Relaxed structures from a DFT study of Bi on Si's site next to C on Si's site in Si (Fd-3m)

They can include metastable forms and reference structures, such as a clean host or a free molecule. Learned potentials proposed many of the starting structures, and made any amorphous part.

A periodic cell (BiCSi254, charge +1), relaxed in HSE06:
256
Lattice="-10.8781 10.8781 10.8781 10.8781 -10.8781 10.8781 10.8781 10.8781 -10.8781" pbc="T T T"
Si 9.546 9.519 -9.485
Si 8.157 10.879 -8.158
Si 10.927 8.164 -8.106
Si 9.528 6.805 -6.789
Si 6.798 9.52 -6.796
Si 9.512 12.239 -6.8
Si 5.438 5.438 -5.44
Si 10.908 5.469 -5.433
Si 8.159 8.16 -5.436
Si 10.871 10.879 -5.44
Si 8.157 13.597 -5.44
Si 9.536 4.097 -4.077
Si 14.952 4.081 -4.075
Si 6.797 6.799 -4.079
Si 12.27 6.832 -4.053
Si 9.52 9.514 -4.075
Si 6.798 12.234 -4.082
Si 4.08 14.957 -4.078
Si 16.313 2.72 -2.721
Si 2.718 5.438 -2.72
Si 8.155 5.437 -2.72
Si 13.585 5.428 -2.708
Si 10.867 8.146 -2.708
Si 5.438 8.16 -2.721
Si 2.722 10.881 -2.712
Si 8.159 10.875 -2.721
Si 5.438 13.591 -2.723
Si 2.719 16.317 -2.718
Si 14.957 1.358 -1.36
Si 6.795 4.077 -1.361
Si 12.229 4.068 -1.351
Si 4.076 6.8 -1.361
Si 9.507 6.79 -1.351
Si 1.359 9.52 -1.358
Si 6.797 9.518 -1.36
Si 6.804 14.942 -1.368
Si 4.078 12.248 -1.347
Si 1.363 14.963 -1.35
Si 16.317 0 0.001
Si 2.711 2.719 -0.006
Si 8.158 2.719 -0.002
Si 13.597 2.717 0.002
Si 5.439 5.442 -0.003
Si 10.873 5.434 0.005
Si 13.585 8.146 0.011
Si 2.718 8.158 0.001
Si 8.155 8.159 0.002
Si 0.013 10.877 0.019
Si 5.439 10.878 0.001
Si 2.722 13.615 0.023
Si 0.005 16.323 0.012
Si 5.437 16.298 -0.014
Si 2.718 19.035 0
Si 1.327 1.365 1.335
Si 6.792 1.353 1.348
Si 14.955 4.097 1.341
Si 9.536 9.516 1.341
Si 14.958 -1.361 1.36
Si 12.238 1.356 1.362
Si 17.675 1.363 1.357
Si 4.067 4.086 1.353
Si 9.514 4.075 1.364
Si 1.349 6.802 1.354
Si 6.795 6.8 1.362
Si 12.229 6.79 1.371
Si 4.077 9.52 1.36
Si 1.367 12.243 1.375
Si 6.802 12.237 1.357
Si -1.355 14.963 1.369
Si 4.08 14.986 1.393
Si 1.367 17.684 1.376
Si 16.316 -2.717 2.726
Si 2.667 -0.017 2.684
Si 8.172 0.015 2.706
Si 13.599 -0.001 2.72
Si -0.014 2.723 2.716
Si 5.454 2.733 2.706
Si 10.879 2.719 2.72
Si 16.315 2.731 2.708
Si 2.711 5.445 2.72
Si 8.158 5.441 2.719
Si 13.597 5.437 2.722
Si -0.023 8.161 2.702
Si 5.437 8.16 2.72
Si 10.876 8.159 2.722
Si -2.721 10.879 2.721
Si 2.722 10.878 2.726
Si 8.17 10.877 2.707
Si 0.006 13.605 2.728
Si 5.44 13.596 2.72
Si -2.712 16.323 2.728
Si 2.725 16.366 2.772
Si 6.908 -1.517 3.969
Si 3.922 1.47 3.969
Si 12.243 -1.366 4.078
Si 9.529 1.353 4.086
Si 14.958 1.367 4.072
Si 1.327 4.103 4.074
Si 6.792 4.091 4.086
Si 12.239 4.077 4.083
Si -1.375 6.807 4.074
Si 4.073 6.804 4.078
Si 9.515 6.8 4.083
Si 1.346 9.518 4.069
Si 6.805 9.519 4.072
Si -1.357 12.241 4.08
Si 4.081 12.238 4.083
Si -4.076 14.96 4.08
Si 1.366 14.968 4.089
Si 6.8 14.952 4.078
Si 4.08 -4.014 4.17
Si 1.425 -1.358 4.17
Si 13.6 -2.728 5.436
Si 10.889 -0.004 5.443
Si 16.315 0.004 5.435
Si 8.172 2.733 5.424
Si 13.599 2.719 5.44
Si -5.439 5.438 5.439
Si 10.88 5.442 5.438
Si -0.019 5.453 5.44
Si 5.434 5.45 5.443
Si -2.726 8.162 5.44
Si 2.711 8.162 5.436
Si 8.157 8.16 5.44
Si -5.436 10.882 5.44
Si -0.002 10.878 5.439
Si 5.442 10.877 5.435
Si -2.708 13.61 5.44
Si 2.721 13.598 5.442
Si 8.158 13.596 5.438
Si 5.44 16.311 5.438
Si 8.194 -2.772 5.456
Si 2.667 2.755 5.456
Bi 5.305 -0.134 5.572
Si 2.863 -2.576 5.668
Si 9.485 -6.77 6.798
Si 14.955 -6.799 6.798
Si 12.238 -4.081 6.797
Si 6.707 -4.014 6.797
Si 9.523 -1.358 6.797
Si 14.956 -1.358 6.797
Si 1.425 1.269 6.797
Si 12.243 1.361 6.805
Si -1.332 4.046 6.798
Si 4.08 4.084 6.797
Si 9.525 4.086 6.811
Si -4.069 6.786 6.799
Si 1.357 6.799 6.797
Si 6.8 6.804 6.805
Si 12.239 6.8 6.801
Si -6.797 9.52 6.799
Si -1.361 9.517 6.798
Si 4.081 9.518 6.797
Si 9.517 9.52 6.8
Si -4.073 12.245 6.798
Si 1.359 12.236 6.799
Si 6.795 12.238 6.797
C 3.941 -1.498 6.937
Si 6.908 1.469 6.955
Si 5.21 -2.576 8.015
Si 2.863 -0.229 8.015
Si 10.855 -8.141 8.156
Si 8.105 -5.39 8.153
Si 10.877 -2.721 8.16
Si 8.194 -0.017 8.211
Si 0.049 2.667 8.153
Si 10.883 2.719 8.167
Si 5.421 2.755 8.211
Si -2.702 5.416 8.156
Si 2.718 5.439 8.16
Si 8.158 5.445 8.167
Si -5.436 8.151 8.155
Si -0.001 8.157 8.159
Si 5.442 8.162 8.167
Si 10.877 8.158 8.16
Si -2.721 10.877 8.157
Si 2.72 10.878 8.157
Si 8.152 10.878 8.155
Si -5.441 13.597 8.157
Si -0.003 13.595 8.158
Si 6.788 -6.789 9.512
Si 12.227 -6.794 9.515
Si 9.501 -4.072 9.511
Si 4.053 -4.047 9.485
Si 1.392 -1.386 9.485
Si 6.707 -1.358 9.453
Si -1.35 1.35 9.512
Si 4.08 1.269 9.453
Si 1.367 4.063 9.511
Si -6.798 6.797 9.518
Si -1.355 6.789 9.515
Si 4.08 6.799 9.52
Si 9.523 6.802 9.529
Si -4.079 9.512 9.513
Si 1.361 9.516 9.517
Si 6.809 9.518 9.531
Si -6.805 12.239 9.513
Si -1.363 12.234 9.517
Si 9.503 12.243 9.51
Si 9.542 1.365 9.55
Si 6.803 4.103 9.55
Si 5.432 -5.409 10.848
Si 8.105 -2.714 10.829
Si 0.029 -0.006 10.848
Si 2.725 2.667 10.829
Si 8.149 -8.151 10.872
Si 10.865 -5.434 10.873
Si 5.44 0.001 10.885
Si -2.712 2.711 10.872
Si 8.162 2.723 10.892
Si 0.005 5.427 10.873
Si 5.437 5.453 10.897
Si -2.72 8.15 10.873
Si 2.719 8.157 10.879
Si 8.176 8.161 10.901
Si -5.444 10.874 10.867
Si 0.002 10.879 10.875
Si 10.859 10.877 10.864
Si 9.508 -6.794 12.232
Si 6.788 -4.073 12.228
Si 4.074 -1.364 12.236
Si 9.485 -1.359 12.209
Si 1.366 1.35 12.228
Si 6.8 1.361 12.243
Si 4.08 4.046 12.209
Si -1.355 4.069 12.232
Si -4.075 6.767 12.214
Si 1.363 6.789 12.233
Si -6.798 9.52 12.233
Si -1.353 9.506 12.231
Si 6.804 6.807 12.253
Si 8.149 -5.433 13.59
Si 5.435 -2.718 13.597
Si 2.721 -0.003 13.597
Si 0.006 2.711 13.59
Si 5.44 2.719 13.599
Si -2.716 5.426 13.594
Si 2.722 5.416 13.58
Si -5.457 8.106 13.562
Si 0.005 8.15 13.598
Si 4.078 6.786 14.947
Si 6.797 -6.796 14.954
Si 4.079 -4.079 14.959
Si 1.359 -1.36 14.959
Si 6.795 -1.358 14.957
Si -1.357 1.358 14.954
Si 4.081 1.356 14.957
Si 1.367 4.064 14.952
Si -1.336 6.767 14.952
Si 2.72 -2.718 16.318
Si -0.002 0 16.317
Si 2.722 2.713 16.318
Si 0.013 5.42 16.318
Si 1.346 1.37 17.677
Si 2.711 0.003 19.034
Si 1.357 -1.358 20.396

A periodic cell (BiCSi254, net moment 1 μB), relaxed in HSE06:
256
Lattice="-10.8781 10.8781 10.8781 10.8781 -10.8781 10.8781 10.8781 10.8781 -10.8781" pbc="T T T"
Si 6.798 9.518 -6.793
Si 12.114 9.395 -6.707
Si 5.438 5.438 -5.436
Si 10.877 5.438 -5.432
Si 13.599 8.146 -5.411
Si 8.157 8.158 -5.432
Si 5.438 10.874 -5.431
Si 10.865 10.88 -5.411
Si 4.077 4.08 -4.076
Si 9.513 4.078 -4.07
Si 14.955 4.083 -4.079
Si 6.797 6.794 -4.07
Si 12.239 6.787 -4.059
Si 4.081 9.506 -4.066
Si 9.506 9.52 -4.059
Si 6.802 12.236 -4.079
Si 5.435 2.716 -2.713
Si 10.856 2.717 -2.695
Si 16.316 2.723 -2.721
Si 8.151 5.432 -2.705
Si 13.596 5.432 -2.707
Si 5.436 8.137 -2.695
Si 10.876 8.157 -2.712
Si 2.72 10.876 -2.718
Si 8.151 10.877 -2.707
Si 5.442 13.597 -2.721
Si 4.075 1.356 -1.352
Si 14.956 1.363 -1.36
Si 9.514 6.795 -1.354
Si 4.082 12.237 -1.36
Si 1.365 14.953 -1.359
Si 4.083 17.654 -1.383
Si 9.483 1.361 -1.323
Si 6.789 4.07 -1.34
Si 12.233 4.075 -1.349
Si 4.08 6.764 -1.323
Si 6.794 9.514 -1.349
Si 10.875 -0.001 0.001
Si 16.316 0.004 0.002
Si 2.721 2.747 -0.013
Si 13.597 2.719 0.005
Si 10.869 5.432 0.006
Si 2.718 8.156 0.001
Si 8.151 8.15 0.006
Si 5.438 10.878 0.005
Si 2.723 13.597 0.002
Si 2.699 18.998 -0.039
Si 8.097 2.708 0.062
Si 5.427 5.378 0.062
Si 1.235 1.452 1.236
Si 14.959 4.093 1.347
Si 6.812 12.24 1.347
Si 9.518 -1.359 1.361
Si 12.236 1.358 1.362
Si 17.676 1.366 1.359
Si 9.506 4.073 1.368
Si 1.36 6.799 1.361
Si 6.792 6.787 1.368
Si 12.235 6.797 1.358
Si 4.077 9.517 1.362
Si 9.516 9.516 1.358
Si 1.357 12.238 1.358
Si -1.36 14.953 1.365
Si 4.085 14.957 1.359
Si 1.357 17.66 1.358
Si 6.713 1.361 1.467
Si 4.08 3.994 1.467
Si 10.875 -2.718 2.718
Si 16.316 -2.717 2.724
Si 8.158 0.001 2.721
Si 13.597 -0.002 2.717
Si 19.032 0.003 2.722
Si -0.013 2.747 2.722
Si 10.875 2.718 2.722
Si 16.316 2.728 2.715
Si 2.72 5.439 2.721
Si 8.15 5.431 2.727
Si 13.598 5.441 2.718
Si 0.001 8.156 2.718
Si 5.437 8.156 2.722
Si 10.875 8.156 2.719
Si -2.718 10.876 2.721
Si 2.717 10.878 2.717
Si 8.16 10.879 2.718
Si 0.002 13.597 2.724
Si 5.447 13.597 2.715
Si 2.722 16.313 2.722
Si -0.039 18.998 2.699
Bi 2.869 0.15 2.869
Si 5.331 2.612 3.002
Si 4.075 -4.071 4.075
Si 14.956 -4.079 4.082
Si 9.483 -4.042 4.08
Si 12.236 -1.358 4.078
Si 6.713 -1.252 4.081
Si -1.352 1.356 4.075
Si 9.514 1.366 4.085
Si 14.959 1.355 4.075
Si 1.467 3.994 4.081
Si -4.076 4.08 4.077
Si 6.8 4.081 4.11
Si 12.24 4.078 4.076
Si -1.323 6.764 4.08
Si 4.085 6.795 4.085
Si 9.515 6.796 4.08
Si -4.066 9.506 4.081
Si 1.361 9.517 4.078
Si 6.797 9.521 4.076
Si 12.236 9.517 4.079
Si -1.36 12.237 4.082
Si 4.074 12.24 4.075
Si 1.359 14.957 4.085
Si -1.383 17.654 4.083
C 4.376 1.657 4.376
Si 5.331 0.282 5.331
Si 3.001 2.612 5.331
Si 5.435 -5.432 5.435
Si 10.856 -5.414 5.436
Si 8.097 -2.657 5.427
Si 13.597 -2.715 5.438
Si 10.875 0.002 5.437
Si -2.713 2.716 5.436
Si 13.598 2.712 5.432
Si -5.436 5.438 5.438
Si 0.062 5.378 5.427
Si 10.885 5.443 5.437
Si -2.695 8.137 5.436
Si 2.721 8.156 5.437
Si 8.162 8.166 5.437
Si -5.432 10.874 5.438
Si 0.004 10.878 5.438
Si 5.431 10.879 5.432
Si -2.721 13.597 5.443
Si 2.714 13.597 5.447
Si 8.178 2.739 5.459
Si 5.458 5.459 5.459
Si 4.08 -1.252 6.714
Si 1.467 1.361 6.714
Si 9.513 -6.789 6.797
Si 6.789 -4.059 6.789
Si 12.233 -4.068 6.794
Si 9.506 -1.351 6.792
Si 6.8 1.391 6.801
Si 12.24 1.357 6.798
Si -1.34 4.07 6.789
Si 4.11 4.081 6.801
Si 9.537 4.091 6.81
Si 14.96 4.068 6.788
Si -4.07 6.794 6.797
Si 1.368 6.787 6.792
Si 6.81 6.818 6.81
Si 12.243 6.799 6.794
Si -6.793 9.518 6.798
Si -1.349 9.514 6.794
Si 4.076 9.521 6.798
Si 9.518 9.524 6.794
Si -4.079 12.236 6.803
Si 1.347 12.24 6.813
Si 6.787 12.241 6.788
Si 5.427 -2.657 8.097
Si 0.062 2.708 8.097
Si 13.599 5.423 8.142
Si 8.142 10.88 8.142
Si 10.877 -8.152 8.158
Si 8.151 -5.425 8.151
Si 13.596 -5.426 8.151
Si 10.869 -2.713 8.152
Si 2.72 0.001 8.158
Si 8.15 0.008 8.151
Si 5.458 2.739 8.178
Si 10.885 2.717 8.163
Si -2.706 5.432 8.151
Si 2.727 5.431 8.151
Si 8.164 5.445 8.164
Si -5.433 8.158 8.158
Si 0.006 8.15 8.152
Si 5.436 8.166 8.163
Si 10.875 8.156 8.15
Si -2.707 10.877 8.151
Si 2.717 10.879 8.16
Si 6.797 -6.789 9.514
Si 12.239 -6.778 9.507
Si 9.514 -4.073 9.515
Si 4.08 -4.042 9.484
Si 1.36 -1.359 9.519
Si 6.792 -1.351 9.506
Si 12.235 -1.361 9.516
Si -1.323 1.361 9.484
Si 4.085 1.366 9.514
Si 9.515 1.361 9.515
Si -4.07 4.078 9.514
Si 1.368 4.073 9.506
Si 6.81 4.091 9.538
Si -1.354 6.795 9.515
Si 4.08 6.796 9.515
Si 9.521 6.802 9.522
Si -4.059 9.52 9.507
Si 1.358 9.516 9.516
Si 6.794 9.524 9.519
Si 12.235 9.516 9.502
Si 9.495 12.242 9.495
Si 10.839 10.858 10.839
Si 8.157 -8.152 10.877
Si 5.436 -5.414 10.856
Si 10.876 -5.431 10.876
Si 2.718 -2.718 10.875
Si 8.151 -2.713 10.869
Si 0.001 -0.001 10.875
Si 5.437 0.002 10.876
Si 10.875 -0.001 10.876
Si -2.695 2.717 10.856
Si 2.721 2.718 10.876
Si 8.162 2.717 10.885
Si -5.433 5.438 10.877
Si 0.006 5.432 10.869
Si 5.436 5.443 10.885
Si 10.875 5.431 10.875
Si -2.712 8.157 10.876
Si 2.718 8.156 10.876
Si 8.15 8.156 10.876
Si -5.412 10.88 10.865
Si -6.707 9.394 12.114
Si 9.506 -6.778 12.239
Si 6.793 -4.068 12.233
Si 4.077 -1.358 12.237
Si 9.516 -1.361 12.235
Si 1.361 1.358 12.237
Si 6.797 1.357 12.24
Si -1.349 4.074 12.233
Si 4.076 4.078 12.24
Si -4.059 6.787 12.239
Si 1.358 6.797 12.235
Si 6.794 6.799 12.244
Si 4.079 9.517 12.236
Si 9.501 9.516 12.236
Si 8.151 -5.426 13.596
Si 5.437 -2.715 13.597
Si 2.717 -0.002 13.598
Si 0.004 2.719 13.597
Si 5.431 2.712 13.598
Si -2.707 5.432 13.596
Si 2.717 5.441 13.599
Si 8.142 5.423 13.599
Si -5.412 8.146 13.6
Si 4.082 -4.079 14.956
Si -1.36 1.363 14.956
Si 4.074 1.355 14.96
Si -4.079 4.083 14.956
Si 1.347 4.093 14.959
Si 6.787 4.068 14.961
Si 2.723 -2.717 16.316
Si 0.002 0.004 16.316
Si -2.721 2.723 16.316
Si 2.714 2.728 16.316
Si 1.359 1.366 17.676
Si 2.722 0.003 19.032

A periodic cell (BiCSi254, charge -1), relaxed in HSE06:
256
Lattice="-10.8781 10.8781 10.8781 10.8781 -10.8781 10.8781 10.8781 10.8781 -10.8781" pbc="T T T"
Si 8.158 10.88 -8.157
Si 12.106 9.387 -6.75
Si 6.8 9.517 -6.794
Si 5.436 5.435 -5.434
Si 10.875 5.44 -5.433
Si 8.159 8.156 -5.433
Si 13.589 8.162 -5.427
Si 5.439 10.872 -5.432
Si 10.881 10.869 -5.427
Si 4.077 4.077 -4.072
Si 9.512 4.078 -4.07
Si 14.955 4.087 -4.081
Si 6.797 6.793 -4.07
Si 12.242 6.796 -4.068
Si 4.082 9.504 -4.065
Si 9.515 9.523 -4.068
Si 6.806 12.236 -4.081
Si 5.431 2.712 -2.707
Si 10.853 2.716 -2.693
Si 16.314 2.725 -2.723
Si 8.149 5.43 -2.703
Si 13.594 5.437 -2.712
Si 5.436 8.134 -2.693
Si 10.877 8.158 -2.716
Si 2.72 10.875 -2.718
Si 8.156 10.875 -2.712
Si 5.444 13.595 -2.723
Si 14.955 1.363 -1.361
Si 1.364 4.091 -1.363
Si 12.234 4.077 -1.353
Si 9.515 6.796 -1.357
Si 6.796 9.515 -1.353
Si 4.082 12.236 -1.361
Si 1.366 14.951 -1.362
Si 4.078 17.644 -1.393
Si 4.072 1.353 -1.342
Si 9.478 1.363 -1.318
Si 6.786 4.067 -1.336
Si 4.082 6.759 -1.318
Si 2.695 18.981 -0.056
Si 10.871 -0.001 0.002
Si 16.316 0.006 0.002
Si 2.71 2.732 0.003
Si 13.595 2.719 0.003
Si -0.001 5.443 -0.001
Si 10.868 5.431 0.005
Si 8.15 8.149 0.005
Si 2.718 8.152 0.002
Si 0.005 10.876 0.006
Si 5.439 10.876 0.003
Si 2.725 13.596 0.002
Si 8.087 2.702 0.072
Si 5.421 5.367 0.072
Si 1.227 1.409 1.227
Si 14.96 4.093 1.345
Si 6.813 12.241 1.345
Si 9.512 -1.355 1.364
Si 14.956 -1.357 1.363
Si 12.234 1.359 1.361
Si 17.678 1.365 1.359
Si -1.363 4.091 1.364
Si 9.503 4.074 1.367
Si 1.364 6.792 1.364
Si 6.793 6.784 1.367
Si 12.236 6.797 1.355
Si 4.078 9.515 1.361
Si 9.516 9.517 1.355
Si 1.362 12.237 1.363
Si -1.362 14.95 1.366
Si 4.084 14.959 1.359
Si 1.351 17.657 1.351
Si 6.692 1.367 1.481
Si 4.086 3.973 1.481
Si 10.871 -2.717 2.718
Si 16.316 -2.717 2.725
Si 8.147 0.003 2.722
Si 13.595 0 2.719
Si 0.003 2.732 2.711
Si 10.871 2.717 2.721
Si 16.317 2.727 2.713
Si 2.722 5.428 2.722
Si 8.167 5.448 2.73
Si 13.598 5.441 2.716
Si 0.002 8.152 2.718
Si 5.436 8.152 2.721
Si 10.883 8.164 2.717
Si -2.719 10.875 2.72
Si 2.719 10.876 2.719
Si 8.16 10.879 2.716
Si 0.002 13.596 2.725
Si 5.446 13.598 2.713
Si 2.721 16.317 2.721
Si -0.055 18.982 2.696
Bi 2.877 0.158 2.876
Si 5.348 2.629 3.055
Si 4.072 -4.062 4.073
Si 14.955 -4.08 4.083
Si 9.478 -4.038 4.083
Si 12.234 -1.358 4.079
Si 6.692 -1.239 4.086
Si -1.342 1.353 4.073
Si 9.509 1.366 4.086
Si 14.96 1.354 4.074
Si 1.48 3.973 4.086
Si -4.072 4.078 4.077
Si 6.821 4.102 4.108
Si 12.238 4.077 4.073
Si -1.318 6.759 4.083
Si 4.085 6.79 4.086
Si 9.527 6.808 4.079
Si -4.066 9.504 4.082
Si 1.361 9.515 4.079
Si 6.796 9.519 4.073
Si -1.361 12.236 4.083
Si 4.073 12.241 4.074
Si 1.358 14.959 4.084
Si -1.393 17.644 4.078
C 4.517 1.798 4.517
Si 5.348 0.335 5.349
Si 3.055 2.629 5.349
Si 5.431 -5.426 5.432
Si 10.853 -5.413 5.436
Si 13.595 -2.716 5.439
Si 8.087 -2.648 5.421
Si 10.871 0.001 5.436
Si -2.707 2.712 5.432
Si 13.597 2.709 5.428
Si -5.434 5.435 5.436
Si 0.071 5.367 5.421
Si 10.887 5.444 5.435
Si -2.694 8.134 5.436
Si 2.72 8.152 5.436
Si 8.163 8.168 5.435
Si -5.432 10.872 5.44
Si 0.003 10.876 5.439
Si 5.428 10.877 5.428
Si -2.724 13.595 5.444
Si 2.713 13.598 5.446
Si 8.177 2.742 5.462
Si 5.462 5.458 5.462
Si 4.086 -1.239 6.692
Si 1.48 1.367 6.692
Si 9.512 -6.79 6.798
Si 6.786 -4.055 6.787
Si 12.234 -4.072 6.797
Si 9.503 -1.352 6.793
Si 6.821 1.389 6.822
Si 12.238 1.354 6.796
Si -1.336 4.067 6.787
Si 4.108 4.102 6.821
Si 9.539 4.09 6.809
Si 14.96 4.062 6.781
Si -4.071 6.793 6.798
Si 1.367 6.784 6.793
Si 6.809 6.82 6.809
Si 12.244 6.797 6.792
Si -6.794 9.517 6.801
Si -1.353 9.515 6.797
Si 4.073 9.519 6.796
Si 9.516 9.525 6.792
Si -4.082 12.236 6.806
Si 1.345 12.241 6.813
Si 6.781 12.241 6.781
Si 8.149 -5.423 8.149
Si 5.421 -2.648 8.087
Si 2.722 0.003 8.147
Si 0.071 2.702 8.087
Si -2.704 5.43 8.149
Si 13.6 5.414 8.133
Si 10.873 8.154 8.145
Si 8.133 10.881 8.133
Si 10.875 -8.152 8.16
Si 13.594 -5.431 8.156
Si 10.868 -2.715 8.15
Si 8.168 0.01 8.168
Si 5.462 2.742 8.177
Si 10.887 2.716 8.163
Si 2.729 5.448 8.168
Si 8.163 5.444 8.163
Si 0.004 8.149 8.15
Si -5.433 8.156 8.16
Si 5.435 8.168 8.163
Si -8.158 10.88 8.158
Si -2.712 10.875 8.156
Si 2.716 10.879 8.16
Si 6.797 -6.79 9.513
Si 9.515 -4.076 9.516
Si 4.082 -4.038 9.478
Si 1.364 -1.355 9.512
Si 6.793 -1.352 9.504
Si 12.236 -1.364 9.517
Si -1.318 1.363 9.478
Si 4.085 1.366 9.509
Si 9.527 1.359 9.527
Si -4.071 4.078 9.513
Si 1.367 4.074 9.504
Si 6.809 4.09 9.54
Si -1.357 6.796 9.516
Si 4.078 6.808 9.527
Si 9.519 6.8 9.52
Si -4.068 9.523 9.515
Si 1.355 9.517 9.517
Si 6.791 9.525 9.516
Si 12.229 9.51 9.498
Si 9.485 12.237 9.485
Si 10.822 10.854 10.822
Si 8.159 -8.152 10.875
Si 5.436 -5.413 10.853
Si 2.718 -2.717 10.871
Si 8.15 -2.715 10.868
Si 0.002 -0.001 10.871
Si 5.436 0.001 10.872
Si -2.694 2.716 10.853
Si 2.72 2.717 10.872
Si 8.163 2.716 10.887
Si -5.433 5.44 10.875
Si 0.004 5.431 10.868
Si 5.435 5.443 10.887
Si 10.873 5.426 10.873
Si -2.716 8.158 10.877
Si 2.717 8.164 10.884
Si 8.145 8.154 10.873
Si -5.427 10.869 10.881
Si -6.75 9.386 12.105
Si 6.796 -4.072 12.234
Si 4.078 -1.358 12.235
Si 9.516 -1.364 12.236
Si 1.361 1.359 12.235
Si 6.796 1.354 12.239
Si -1.353 4.077 12.234
Si 4.073 4.077 12.239
Si -4.068 6.796 12.243
Si 1.355 6.797 12.236
Si 6.791 6.797 12.244
Si 9.498 9.51 12.229
Si 8.156 -5.431 13.594
Si 5.438 -2.716 13.596
Si 2.719 0 13.596
Si 0.003 2.719 13.596
Si 5.428 2.709 13.597
Si -2.712 5.437 13.594
Si 2.716 5.441 13.599
Si 8.133 5.414 13.6
Si -5.427 8.162 13.589
Si 4.082 -4.08 14.956
Si 1.362 -1.357 14.956
Si -1.361 1.363 14.956
Si 4.074 1.354 14.961
Si -4.081 4.087 14.955
Si 1.345 4.093 14.96
Si 6.781 4.062 14.961
Si 2.725 -2.717 16.316
Si 0.002 0.006 16.316
Si -2.724 2.725 16.314
Si 2.713 2.727 16.318
Si 1.358 1.365 17.679
